{"formula": "SiHOC(CF3)(CHC(CF3)(O))(ads) on Rh(111)", "xc": "rev-vdW-DF2", "smallest bond length between O of the adsorbate and Rh of the surface [Å]": 2.21, "smallest bond length between C of the adsorbate and Rh of the surface [Å]": 2.12, "smallest bond length between Si of the adsorbate and Rh of the surface [Å]": 2.28, "r_max(O–C), adsorbate-internal bonds [Å]": 1.40, "maximum C-C bond length within the adsorbate [Å]": 1.54, "oxygen–silicon bond length in the adsorbate [Å]": 1.68}